Computed values

At the SCAN level, Ta2Mo2CN3 (P3m1) (-0.5% uniaxial strain along [0001]) shows a DOS within ~0.2 eV of E_F of 0.304 states/eV per atom.
At the LDA level, Cu4LiAl (No. 12) shows a DOS within ~0.2 eV of E_F of 0.289 states/eV per atom.